Computed values

With HSE, we obtain for Zr2TiN3 in P-62c a D(E) averaged from about 0.4 eV below to about 0.4 eV above EF of 0.435 states/eV per atom.
With OFR2, we obtain for neutral S on the Te site (STe) (site 1 of 2) in S5SeTe2Zn8 in No. 156 (64-atom cell, from the pure elements) (remark: doubtful: it includes the strain energy of another functional's geometry) an energy of formation of -0.90 eV.
Calculations on InRh3(100) in No. 139 (5.9 Å film) with r²SCAN+SOC yield a calculated bandgap energy of 0.00 eV.
Calculations on the (110) surface of MnFe3Ni in I4mm (7.9 Å film) with HSE yield a calculated bandgap energy of 0.00 eV.
With r²SCAN, we obtain for neutral Rh on the Ga site (RhGa) in Ga2La3Rh4 in No. 12 (27-atom cell) a mean radial displacement of the defect's first coordination shell (positive outward) of 0.065 angstrom and a maximum displacement of a host atom from its unrelaxed position of 0.270 angstrom.
Calculations on a F substitutional on O (FO) in NOP in No. 9 (1 in 12) with EV93 yield a net spin magnetization integrated over the cell of 1.002 Bohr magnetons and a maximum site-projected spin moment of 0.295 Bohr magnetons.
With HSE, we obtain for Ta2Nb4Si5 in C2/c a D(E) averaged from about 0.4 eV below to about 0.4 eV above EF of 0.391 states/eV per atom.
Calculations on Si substituting for Ge (next to 1 Ge and 4 Rh) in Y2IrRh3Ge4 in C222 (1 in 12) with rev-vdW-DF2 (remark: doubtful: it includes the strain energy of another functional's geometry) yield a ΔE_sub of -0.72 eV.